Computed values

compound  symmetry  case  functional  remark  result
Zr4CuSi4(001) slab  C2/m, no. 12  terminated by ZrSi over ZrSi and Cu  r2SCAN  -  tensile surface stress averaged over directions 2.0 N/m
scandium oxide  -  H hopping between interstitial positions, bixbyite, 1- charge state  CCSD(T) embedded in RPA+  this method missed its lab check  migration barrier (in all three dimensions) 1.64 eV
Ca3Al2Si3O12  Ia-3d, no. 230  Al vacancy (VAl)  r2SCAN with HSE06 band edges  further charges may be stable  zero phonon line (electron capture at charge -2) 4.05 eV; relaxation energy (electron capture at charge -2) 1.20 eV; mean phonon energy (electron capture at charge -2) 82 meV; lower bound on the Huang Rhys factor (electron capture at charge -2) 14.6; classical barrier to nonradiative capture (electron capture at charge -2) 1.69 eV; emission peak if radiative (electron capture at charge -2) 2.85 eV
Ag2SnGeS4  Pmn21  Sb on Sn's site, in the growth that favours it most  r2SCAN with HSE06 band edges  -  formation energy with Fermi level in mid gap 0.72 eV